At the r2SCAN level, orthorhombic Al3La5Ni2 (Cmcm) (r2SCAN structure, axes b < c < a) shows a v_F (Fermi-surface average) of 2.20 ×10⁵ m/s. At the LAK level, trigonal Ag5O6Pb2 (P-31m) (r2SCAN structure) shows a v_F (Fermi-surface average) of 6.14 ×10⁵ m/s. According to PBEsol, hexagonal BeSiZr (P6_3/mmc) (r2SCAN structure) has a v_F (Fermi-surface average) of 5.45 ×10⁵ m/s. At the r2SCAN level, cubic Cu2LiSi (Fm-3m) (r2SCAN structure) shows a v_F (Fermi-surface average) of 11.2 ×10⁵ m/s. At the PBEsol level, hexagonal ordered Mg0.625Hg0.375 (P6_3/mcm) (r2SCAN structure) shows a v_F (Fermi-surface average) of 9.40 ×10⁵ m/s. According to r2SCAN, C15 Rh2Y (r2SCAN structure) has a v_F (Fermi-surface average) of 4.55 ×10⁵ m/s. At the PBEsol level, C15 LaPt2 (r2SCAN structure) shows a v_F (Fermi-surface average) of 4.60 ×10⁵ m/s. According to PBEsol, orthorhombic AlPt2 (Pnma) (r2SCAN structure, axes b < a < c) has a v_F (Fermi-surface average) of 5.30 ×10⁵ m/s. According to LAK, monoclinic NbTe2 (C2/m) (r2SCAN structure, axes b < c < a) (remark: without dispersion, so weakly bound layers or chains may lie too far apart) has a v_F (Fermi-surface average) of 3.61 ×10⁵ m/s. At the r²SCAN + spin-orbit coupling level, hexagonal Ba5Ga5Pb (P-6m2) (r2SCAN structure) shows a v_F (Fermi-surface average) of 4.55 ×10⁵ m/s. According to r²SCAN + spin-orbit coupling, tetragonal B4LaOs4 (P4_2/n) (r2SCAN structure) has a v_F (Fermi-surface average) of 1.78 ×10⁵ m/s. According to r2SCAN, tetragonal As2HfNi4 (P4_2/mnm) (r2SCAN structure) has a v_F (Fermi-surface average) of 2.87 ×10⁵ m/s. According to HSE06, Nb7Ru6B8 (P6/m) (r2SCAN structure) has a v_F (Fermi-surface average) of 3.88 ×10⁵ m/s. According to r²SCAN + spin-orbit coupling, L21 CuNi2Sb (r2SCAN structure) (remark: the lattice has imaginary phonons at 295 K in one or more functionals) has a v_F (Fermi-surface average) of 6.88 ×10⁵ m/s. At the r2SCAN level, Ta2CrB2 (P4/mbm) (r2SCAN structure) shows a v_F (Fermi-surface average) of 3.58 ×10⁵ m/s. At the r2SCAN level, orthorhombic Pd2Si3Y3 (Cmcm) (r2SCAN structure, axes a < b < c) shows a v_F (Fermi-surface average) of 4.43 ×10⁵ m/s. At the r²SCAN + spin-orbit coupling level, cubic IrPSr (P2_13) (r2SCAN structure) shows a v_F (Fermi-surface average) of 4.78 ×10⁵ m/s. At the r2SCAN level, orthorhombic P3Pd3Sr2 (Immm) (r2SCAN structure, axes a < b < c) shows a v_F (Fermi-surface average) of 5.52 ×10⁵ m/s. At the r2SCAN level, LiMgAuSn (F-43m) (r2SCAN structure) (remark: the lattice has imaginary phonons at 295 K in one or more functionals) shows a v_F (Fermi-surface average) of 9.74 ×10⁵ m/s. According to PBEsol, orthorhombic BiCu (Pmma) (r2SCAN structure, axes b < a < c) (remark: without dispersion, so weakly bound layers or chains may lie too far apart) has a v_F (Fermi-surface average) of 8.63 ×10⁵ m/s. According to r2SCAN, tetragonal RhV (P4/mmm) (r2SCAN structure) (remark: the lattice has imaginary phonons at 295 K in one or more functionals) has a v_F (Fermi-surface average) of 5.36 ×10⁵ m/s. According to HSE06, hexagonal CuLuSn (P6_3mc) (r2SCAN structure) has a v_F (Fermi-surface average) of 7.43 ×10⁵ m/s. According to HSE06, rhombohedral AgGeLi2 (R-3m) (r2SCAN structure) has a v_F (Fermi-surface average) of 10.3 ×10⁵ m/s. At the r²SCAN + spin-orbit coupling level, Ca5Pb3 (P63/mcm) (r2SCAN structure) shows a v_F (Fermi-surface average) of 1.74 ×10⁵ m/s.